Computed values

PbCd2SeTe2 (Cm) was studied in DFT-r2SCAN (remark: without LO-TO splitting), where its maximum zone-center phonon frequency (no LO-TO splitting) equals 174 cm-1.